Within r2SCAN ΔSCF on r2SCAN+rVV10 geometries, a C atom (in C9H24N3Ti; bonded to 2 H, N and C; one of 3 alike) of the adsorbed product of the step O-H* + Ti(NEtMe)4 → O-Ti(NEtMe)3* + HNEtMe on hydroxylated anatase TiO2(001), with 4.7 terminal OH per nm² (coverage 0.78 per nm²) (remark: its lab check passed, but had no case like this; the real surface's full reconstruction is left out; the product may have lower forms) is found to have a C 1s binding energy (referenced to the vacuum level of the adsorbate-free surface, calibrated to one measured line) of 290.63 eV.
C in an interstitial position in ordered In₀.₅Al₀.₅P in #115 was studied in HSE (remark: a lower state may be missing; a charge may not be stable; this method missed its lab check), where its (2+/+) thermodynamic transition level above the valence band edge equals 0.12 eV and its (2+/+) thermodynamic transition level below the conduction band edge equals 2.14 eV.
aq. Br₂ oxidation of GaCl₂(H₂O)-NH₂ (Ga-N bond, GaN cluster model) (3 additional explicit water molecules, 1 M etchant, stepwise oxidation) was studied in r2SCAN-D4/SMD//B3LYP-D4 (remark: this method missed its lab check; no saddle was found, so a constrained structure stands in for it; includes the metal's uptake of water; the metal may hold too few waters), where its Gibbs energy of activation Δ‡G for TS1 measured from the isolated reactants (formation of the N-Br bond, 25 °C) equals 91.0 kJ/mol.
Within RPBE//rev-vdW-DF2, the reaction Cu(hfac)(vtms)* → Cu(hfac)* + vtms* on Al/Cu-terminated η2-CuAl(001) (axes b < c < a) (hfac: hexafluoroacetylacetonate, vtms: vinyltrimethylsilane, SiC5H12) (remark: this method puts whole depositions too far uphill) is found to have a reaction energy for separately adsorbed reactants and products of -0.73 eV.
Within PBEsol on HSE06 geometries, the O vacancy complexed with a La substitutional on Zr in monoclinic ZrO₂ (charge +2, spin 1/2, on the O site with 3 Zr at a mean 2.09 Å, about C1 symmetry, nucleus: Zr with 6 O at 1.98 to 2.15 Å, 2.15 Å from the atom with the most spin) is found to have an e²qQ/h (⁹¹Zr) of 51.1 MHz and a spin-up minus spin-down electron count in the atom's Voronoi cell of -0.017 electrons.
A vacancy of O next to a vacancy of O in alpha-quartz SiO2 in P3221 (net spin 1 μB at charge +1 and 0 μB at charge 0, in a metastable form at charge 0) was studied in HISS (remark: one charge is never the lowest (negative U)), where its mass-weighted lattice relaxation ΔQ between the +1 and 0 charge states equals 2.31 amu^½ Å and its max. atomic displacement, +1/0 equals 0.36 Å.
near-interface H interstitial in GeO₂/Ge(111) (distance to interface 1 = 1.2 Å, in a-GeO₂, CN(O) = 1 at q = +1, CN(O) = 1 at q = -1) was studied in HSE (remark: one site in one model; a metastable level; the H stays a proton, with its electrons on the stack's own atoms; this method missed its lab check; includes rebonding), where its vertical (Franck–Condon) transition level from charge state 0 to +1, above E_V of Ge equals -0.05 eV, its energy gained by relaxing the defect in charge state +1 from the geometry of charge state 0 equals 0.71 eV and its 1D configuration coordinate offset ΔQ, charge states +1/0 equals 6.7 amu^½ Å.
Within HISS, H in an interstitial position complexed with a Ti substitutional on Al in wurtzite AlN (total spin moment of 0 μB in the +2 charge state and 1 μB in the +1 charge state, with a metastable structure in the +2 charge state) (remark: one charge is never the lowest (negative U); the pair isn't bound at some charges; such barriers missed their lab check, and real ones can be far lower) is found to have a Marcus electron-capture barrier, q = +2 of 2.18 eV, a classical hole trapping barrier from configuration-coordinate potential energy curves, defect charge +1 before capture of 0.75 eV and a Marcus barrier height for hole trapping at the defect with charge +1 of 0.64 eV.
An ordered monolayer of the phosphonic acid C6H6F9O3P (R-PO(OH)2 → RPO3H* + ½ H2, R = 1H,1H,2H,2H-perfluorohexyl) on Ag(111) (clean surface) (coverage 3.47 molecules nm⁻², 1 per surface cell) was studied in rev-vdW-DF2 (remark: this kind of calculation missed its lab check), where its monolayer thickness (top atom of the uncoated surface to top atom of the molecules, excluding H) equals 10.7 Å.
a near-interface oxygen vacancy in the a-Al₂O₃/ZnO(11-20) stack (at a depth of 5.3 Å in amorphous Al₂O₃ from interface 1, 3-fold coordinated by Al) was studied in HSE (remark: one site in one model), where its M_tot (spin) for charge state +2 equals 0.00 μB and its nearest Al–Al spacing across the vacancy for q = +2 equals 3.32 Å.
the bilayer with ZrS₂ below and ZrSSe above, AbC CaB stacking, ZrSSe layered Se-Zr-S from the bottom (site order bottom to top, uppercase = anion, coherently strained layers) was studied in rev-vdW-DF2 (remark: not checked against measurements), where its potential step (top vacuum minus bottom vacuum) equals 69.8 mV.
The band of the antisymmetric Al-C stretch of CH2 bonded to Al and C (mixed with the bend of OH bonded to Al and Hf; one mode per cell) at the reacting site after the step O-H* + AlEt3 → O-AlEt2* + C2H6 on hydroxylated m-HfO₂(-111) surface (OH coverage: 2.3 nm⁻² terminal, 2.3 nm⁻² bridging) (cell area 1.3 nm²) was studied in GGA-PBEsol (remark: not checked against measurements; the product may have lower forms; rough, from few k-points), where its in-plane IR intensity per cell (x + y) equals 320 km/mol.
Within ωB97M-V with measured sublimation enthalpies, the reaction Pt(CH2CHCH2)2(g) + O3(g) → Pt(s) + 2 CH2CCH2(g) + O2(g) + H2O(g) (remark: this method missed its lab check) is found to have a ΔH(298 K) of reaction of -3.16 eV.
An Ir substitutional on Al in alpha-Al₂O₃ in #167 (charge -1, spin 1/2, about C1 symmetry, nucleus: Ir with 6 O at 2.04 to 2.27 Å, part of the defect and with the most spin) was studied in DD-PBE0 on HSE06 geometries (remark: transition-metal guests' couplings missed their lab check; much of the isotropic part may be the PAW potential's error; the PAW potential made test molecules' isotropic parts too large; the orbital term is left out, and may be large; the isotropic part lacks core polarization), where its isotropic ¹⁹³Ir hyperfine coupling a equals -30.7 MHz.
Within r2SCAN+rVV10//rev-vdW-DF2, Rh(acac)3 adsorbed on Rh(211) precovered with 5.6 NH per nm² (1.78 nm² cell, acac: acetylacetonate) (remark: the same calculation in rev-vdW-DF2 missed its lab check on clean surfaces; the slab's lower magnetic state isn't used) is found to have an adsorption energy ΔE_ads (exothermic negative) of -1.66 eV.
A Pb substitutional on In in ordered In₀.₇₅Al₀.₂₅As in #215 (alloy with an ordered atomic arrangement) was studied in DD-RSH-CAM (remark: this method missed its lab check), where its highest stable defect charge state equals 1 e and its lowest thermodynamically stable charge state equals 0.00 e.
the fragmentation of surface-bound SiH₃OCH₃ into CH₃O and SiH₃ adsorbates on ZrSi₂(021) (Si as the terminating layer, unit cell edges c < a < b) was studied in RPBE//rev-vdW-DF2 (remark: the reactant is unbound in this method, so this means little), where its E_a from the adsorbed reactant equals 0.20 eV.
Within TASK, N on O's site with added F near the interface of amorphous Al2O3 on amorphous InGaZnO4 (2.5 Å into the amorphous InGaZnO4 from interface 1) (remark: one site in one model; a metastable level in HSE06; the glass itself may hold the carrier; the same calculation in HSE06 missed its lab check) is found to have a (0/-1) charge transition level above the a-InGaZnO₄ VBM of 0.23 eV.
Within rev-vdW-DF2 on r2SCAN+rVV10 geometries, one Ar atom in non-crystalline Hf₂Si₂O₅N₂ (most stable site in a single supercell, center 2.4 Å from the nearest unperturbed host atom, shortest guest–host distance d(Ar–O) = 2.75 Å) (remark: not checked against measurements; a learned potential made the glass; the energy may include a settling of the glass) is found to have a dissolution energy (referenced to the free gas, negative if favorable) of 0.47 eV.
An O atom (neighbours Zn at 1.94 Å (which has 4 O), Zn at 1.95 Å (4 O), Zn at 1.96 Å (4 O), In at 2.12 Å (6 O)) in In-Zn-O in the amorphous phase (In:Zn at. ratio 1:2) (melt-quench model no. 1, without defects, 1 eV smearing, energy calibration from the experimental ZnO peak position) was studied in r2SCAN with a full core hole (remark: not checked against measurements; a learned potential made the glass), where its oxygen K-edge photoabsorption cross section at peak 1 of 3 equals 0.93 Mb, its peak absorption cross section at the oxygen K edge (2nd peak out of 3) equals 0.90 Mb and its O K-edge XAS peak height (absolute cross section, 3rd of 3 peaks) equals 0.49 Mb.
Within GGA-PBEsol, randomly placed Zr atoms on W sites in W in Im-3m (6.0 per 100 lattice sites) is found to have a DOS at E_F of 0.39 states/(eV atom).
Al(iPr-amd)(CH3)2 adsorbed on Co(0001) (iPr-amd: N,N'-diisopropylacetamidinate) was studied in optB88-vdW//rev-vdW-DF2 (remark: the same calculation in rev-vdW-DF2 missed its lab check on binding energies; some starts fell apart, so it may be short-lived), where its Gibbs free energy change on adsorption (harmonic) at 200 °C and 10 Pa equals 0.14 eV, its Gibbs free energy change on adsorption (harmonic) at 300 °C and 10 Pa equals 0.43 eV and its Gibbs free energy change on adsorption (harmonic) at 400 °C and 10 Pa equals 0.73 eV.
silver at the coincidence-lattice interface between Mo(110) and the N-terminated (000-1) face of wurtzite-structure AlN (one impurity atom per 0.84 nm², near-coincidence match of 6:5 surface cells, in-plane rotation 19.5°, misfit accommodated by straining AlN 1.4% and -0.6%) was studied in RPBE (remark: the same calculation in r2SCAN missed its lab check; an idealized interface, with no sites tried inside the AlN; includes a transfer of charge that parted faces wouldn't have), where its change in Griffith work of interfacial separation per solute atom (Rice-Wang, negative if embrittling), solute on the AlN fracture surface equals -1.11 eV.
polar orthorhombic Hf₀.₅Zr₀.₅O₂ (space group Pca2_1) with 3.12% of the cations replaced by Mg and 6.25% by Ta (unstressed, one Zr₁₅Hf₁₄Ta₂MgO₆₄ special quasi-random structure, single-domain, long axis labelled 1, positive 3 along the polarization relative to the fluorite parent phase) was studied in LDA (remark: not checked against measurements), where its stiffness tensor element c11 equals 406 GPa, its stiffness tensor element c22 equals 400 GPa, its stiffness tensor element c33 equals 383 GPa, its stiffness tensor element c23 equals 133 GPa, its stiffness tensor element c13 equals 126 GPa and its stiffness tensor element c12 equals 164 GPa.
Within r²SCAN, an O atom (bonded to 2 Ga and 1 Zn; 2.83 Å from the defect) at interstitial H (charge -1; as H on metal; nearest metals Ga at 1.6 Å, Ga at 2.7 Å, Zn at 3.0 Å, Zn at 3.0 Å and Ga at 3.1 Å) in amorphous Ga-Zn oxide (Ga:Zn = 2:1) (remark: not checked against measurements; a learned potential made the glass; usually not the lowest form at this charge; without the cell's charged background, about 0.2 eV higher per unit of positive charge; with the core hole its sign may differ) is found to have an initial-state O 1s binding energy relative to the average for oxygen in the defect-free film of 0.14 eV and an initial-state ΔBE(O 1s) vs. the same atom without the defect of -0.04 eV.
Within harmonic transition-state theory on r2SCAN+rVV10//rev-vdW-DF2, Ru(PF₃)₃* dissociation into Ru(PF₃)₂* and PF₃* on Ru(0001) (remark: the same calculation in rev-vdW-DF2 missed its lab check on barriers; a ligand is bound by another atom than usual; an earlier saddle may be higher) is found to have a log10 of the reverse rate coefficient in s⁻¹ per surface site at 300 °C, for unit coverages of the reacting species of 6.5.
Within rev-vdW-DF2//r2SCAN+rVV10, the reaction O-H* + SiH3(NiPr2) → O-SiH3* + HNiPr2 (first ligand exchange) on hydroxylated rutile SnO2(110), with 4.7 terminal OH and 4.7 bridging OH per nm² (1.29 nm² cell) (remark: r2SCAN+rVV10 missed its lab check on barriers; a higher saddle may lie on the way; a lower path may exist; other bonds change too; sensitive to the slab's thickness; the by-product is still bonded) is found to have an E_b,rev referenced to the adsorbed products of 0.11 eV.
isolated Zn_ad on Cl:Si(100)-(2×1) (one Si–Cl bond per dimer atom) was studied in transition-state theory on r2SCAN+rVV10 (remark: this method missed its lab check on barriers; it may desorb before it hops), where its single-path hopping rate in the most favorable direction at 25 °C equals 380 s⁻¹, its single-path hopping rate in the most favorable direction at 100 °C equals 37000 s⁻¹, its single-path hopping rate in the most favorable direction at 250 °C equals 6.9e+06 s⁻¹ and its single-path hopping rate in the most favorable direction at 400 °C equals 1.3e+08 s⁻¹.
the reaction Co(iPr-amd)2* → Co(iPr-amd)* + iPr-amd* on Co/Si-terminated CoSi(100) precovered with 20.5 Co per nm² (1.56 nm² cell, iPr-amd: N,N'-diisopropylacetamidinate) was studied in optB88-vdW//rev-vdW-DF2 (remark: the same calculation in rev-vdW-DF2 missed its lab check on clean surfaces' barriers; only an estimate, as no saddle converged), where its E_a from the adsorbed reactant equals 1.08 eV and its transition-state energy referenced to the vapor-phase reactant equals -4.00 eV.
Within TASK, near-interfacial O_i defect in an a-SiO₂/a-InGaZnO₄ stack (a-InGaZnO₄, distance to interface 1: 5.7 Å, bonded neighbors at q = +2: 1 In, 1 O, 1 Zn, at q = -2: 2 Ga, 1 In, 1 Zn) (remark: one site in one model; the defect moves or rebonds away from this site; not converged with the cell's size; an unsure charge correction; its depth differs with its charge; the same calculation in HSE06 missed its lab check) is found to have a Hubbard U of the defect level, U_eff, with q = +1 as the middle charge state of -0.02 eV.
Within RPBE, an ordinary Al–O bond near the interface between the Al₂O₃ film and the In-terminated InAs(001) surface (2.4 Å into the amorphous Al2O3 from interface 1, the upper cation-terminated (001) face of InAs against Al2O3, total charge 0, reaction: among the atoms of Al-O + H2, a step that breaks O-Al, O-Al, Al-O, Al-O, Al-O, Al-O and H-H and forms In-H, Al-O, Al-O, O-Al and O-H) (remark: one path at one site in one model; not checked against measurements) is found to have an initial-state energy on the reaction path, measured from the bare neutral site and isolated H₂ of 0.77 eV and an energy change from the isolated neutral site and gaseous H₂ to the final state of 0.87 eV.
A Ga atom (bonded to 4 O; 3.85 Å from the defect) at an O vacancy (charge +2; the missing O was bonded to 3 In and 1 Ga; nearest metals Ga at 2.3 Å, In at 2.3 Å, In at 2.4 Å, In at 2.7 Å and Ga at 2.9 Å) in In-Ga-O in the amorphous phase (In:Ga at. ratio 1:2) was studied in r²SCAN (remark: not checked against measurements; a learned potential made the glass; without the cell's charged background, about 0.2 eV higher per unit of positive charge; with the core hole its sign may differ), where its initial-state Ga 1s binding energy relative to the average for gallium in the defect-free film equals 0.18 eV and its initial-state ΔBE(Ga 1s) vs. the same atom without the defect equals 0.17 eV.